Ge2Pt2Sn (space group #12)
functional: DFT-r2SCAN
DOS(E_F) (with SOC): 0.37 per eV per atom

Er2Mn3Si5 (space group #128)
functional: DFT-r2SCAN
ε_2 at 3 eV excluding the intraband (Drude) term: 15
ε_2 at 5 eV excluding the intraband (Drude) term: 11

Mg4ZrN4 (space group P-1)
functional: DFT-r2SCAN
energy separation between the two highest valence bands: 0.17 eV

C2SV4Zn (space group #187)
functional: DFT-r2SCAN
ρλ along the worst axis: 14.0 ×10⁻¹⁶ Ω m²

Au4Pd3Sc (space group #71)
functional: DFT-r2SCAN
V_zz(Sc): -0.89 ×10²¹ V/m²
η_Q(Sc): 0.59
Sc quadrupolar coupling magnitude: 4.75 MHz
highest nuclear quadrupole resonance frequency of scandium: 0.979 MHz

Sc6RuCu (space group I4/mmm)
functional: DFT-r2SCAN
ω_p: 2.33 eV
root-mean-square Fermi velocity: 2.32 ×10⁵ m/s
interconnect figure of merit ρλ: 24.1 ×10⁻¹⁶ Ω m²
smallest intraband plasma frequency: 1.27 eV
ħω_p (max): 2.71 eV
ρλ along the most favorable axis: 18.6 ×10⁻¹⁶ Ω m²

Fe2GeO5 (space group Cmcm)
functional: DFT-r2SCAN
mean combined spin moment of each Fe atom and the polarization it induces: 4.79 μ_B

Y4AuTe2S (space group P2/m)
functional: r2SCAN+rVV10
minimum yttrium–sulfur bond distance d_min: 2.83 Å
minimum yttrium–gold bond distance d_min: 2.85 Å
minimum yttrium–tellurium bond distance d_min: 3.10 Å